K2Pd3US6 in Fmmm; r2SCAN; formation energy with SOC: -1.128 eV atom⁻¹
IrRhMg4La2 in Amm2; r2SCAN; V_zz at the Ir nucleus: 27.4 ×10²¹ V/m²; electric field gradient asymmetry η at the iridium nucleus: 0.85; absolute value of the nuclear quadrupole coupling constant of iridium: 540 MHz; highest Ir NQR frequency: 301 MHz
LaZnGe in I41md; r2SCAN; E_hull: 16 meV/atom; E_coh: 3.88 eV atom⁻¹; D(E_F): 0.40 per eV per atom; Sommerfeld constant without mass enhancement: 2.82 mJ/(mol K²); crystallographic density D_x: 6.63 g/cm3
ordered HfI1.5Br1.5 in P-62m; r2SCAN+rVV10 shifted to the HSE06 gap; refractive index at 589 nm: 1.69
ordered W0.75Mo0.25S2 in P-6m2, conduction electrons; r2SCAN+SOC (remark: The undoped crystal's own electrons and holes change the coefficient by 10 μV/K or more up to 10¹⁸ per cm³ at 900 K, and the second set's often at heavier doping and lower temperature too. Those values hang on the gap, and on giving electrons and holes the same relaxation time. r2SCAN usually makes a gap too narrow); (PF/τ)_max (300 K): 11 ×10¹⁰ W/(m K² s); (PF/τ)_max (600 K): 30 ×10¹⁰ W/(m K² s); (PF/τ)_max (900 K): 51 ×10¹⁰ W/(m K² s)
Ag2AuGeTe4 in I-42m, 197Au Mössbauer spectrum; r2SCAN+rVV10; quadrupolar splitting for Au: 0.51 mm/s; V_zz at the Au nucleus: 4.79 ×10²¹ V/m²; electric field gradient asymmetry η at the gold nucleus: 0.00
Ga3MgSr3 in Cmcm; r2SCAN; V_zz at the Mg nucleus: 1.83 ×10²¹ V/m²; electric field gradient asymmetry η at the magnesium nucleus: 0.03; absolute value of the nuclear quadrupole coupling constant of magnesium: 8.78 MHz; highest Mg NQR frequency: 2.63 MHz
Rb3LiCu2F9 in P-3m1; r2SCAN shifted to the HSE06 gap; direct absorption coefficient at 589 nm: 14 per μm; ideal solar cell efficiency for a 0.5 μm thick absorber with direct absorption only: 18.0 %
amorphous TeO2, interstitial C; HSE06 (remark: this method failed its lab check; a learned potential made the glass; the carrier often lies away from the defect); CTL standard deviation across sites, (+4/+3), relative to E_VBM: 0.51 eV; CTL standard deviation across sites, (+2/+1), relative to E_VBM: 0.41 eV
Al3Pt4Y2Si in P-4m2; r2SCAN; V_zz at the Si nucleus: -0.51 ×10²¹ V/m²
SnMn2Ti2 in Cmmm; r2SCAN+SOC; magnetocrystalline anisotropy coefficient: 1.00 MJ/m³; E_MAE: 0.27 meV per magnetic atom; magnetocrystalline anisotropy field μ₀H_A: 4.6 T; dimensionless magnetic hardness (κ): 2.05; theoretical maximum energy product: 60 kJ/m³
LiH2C5O4 in P-1, at 300 K; r2SCAN; lattice contribution to the thermal conductivity parallel to a: 1.6 W/m·K; lattice thermal conductivity along the b axis: 2.7 W/m·K; lattice part of the thermal conductivity along c: 1.4 W/m·K
Sn3W(PO4)6 in R3, at 300 K; r2SCAN; lattice thermal conductivity κ_L: 1.4 W/m·K; k_L (no isotope scattering): 1.4 W/m·K; phonon thermal conductivity for a grain size of 100 nm: 1.2 W/m·K; phonon thermal diffusivity D_ph: 0.73 mm²/s; mode-heat-capacity-weighted average anharmonic linewidth as a percentage of frequency: 2.5
L21 AlTiMn2; r2SCAN; modulus of rigidity: 81.9 GPa; tensile modulus: 193 GPa; Poisson's coefficient ν: 0.18; hydrostatic bulk modulus: 101 GPa; universal anisotropy: 0.65
NiPd3Au4 in I4/mmm; r2SCAN+SOC; orbital moment μ_L of Ni with magnetisation parallel to [0 1 −3]: 0.076 μ_B; orbital moment μ_L of Au with magnetisation parallel to [0 1 −3]: 0.004 μ_B; orbital magnetic moment of nickel with spins along the a axis: 0.070 μ_B; orbital magnetic moment of gold with spins along the a axis: 0.003 μ_B
Pt9Fe2W in P4/mmm; r2SCAN; electric field gradient asymmetry η at the tungsten nucleus: 0.07
AgRhIrO6 in P-31c, 193Ir Mössbauer spectrum; r2SCAN; quadrupolar splitting for Ir: 0.69 mm/s; V_zz at the Ir nucleus: 4.40 ×10²¹ V/m²; electric field gradient asymmetry η at the iridium nucleus: 0.29
MnNi2Pt in I-4m2; r2SCAN+SOC; orbital magnetic moment of manganese with spins along c: 0.030 μ_B; orbital moment μ_L of Mn with magnetisation parallel to [110]: 0.034 μ_B
SbO2F in Cc; r2SCAN; root-mean-square displacement of Sb along one axis at 298 K: 0.059 Å; root-mean-square displacement of O along one axis at 298 K: 0.085 Å; root-mean-square displacement of F along one axis at 298 K: 0.090 Å
Au2PdLa6 in P21/c; r2SCAN; V_zz at the Pd nucleus: 4.54 ×10²¹ V/m²; electric field gradient asymmetry η at the palladium nucleus: 0.99; absolute value of the nuclear quadrupole coupling constant of palladium: 72.4 MHz; highest Pd NQR frequency: 19.2 MHz; V_zz at the Au nucleus: 20.2 ×10²¹ V/m²; electric field gradient asymmetry η at the gold nucleus: 0.90
Au2CaP4 in Fddd; r2SCAN; V_zz at the Au nucleus: -76.3 ×10²¹ V/m²; electric field gradient asymmetry η at the gold nucleus: 0.20
layered perovskite Ti2Ca3O7, Ti-on-Ca antisite (TiCa), 8b site (0.19, 0.24, 0.08); r2SCAN with HSE06 band edges (remark: further charges may be stable); transition level ε(2+/+) measured down from the CBM: 0.16 eV
IrFeLaO6 in P312, Ir-193 Moessbauer spectrometry; r2SCAN; quadrupolar splitting for Ir: -0.06 mm/s; V_zz at the Ir nucleus: -0.39 ×10²¹ V/m²; electric field gradient asymmetry η at the iridium nucleus: 0.00
Sn2BaS5 in Pccn; r2SCAN+SOC; thermopower of the undoped material at 900 K assuming DOS-proportional scattering: -1045 μV/K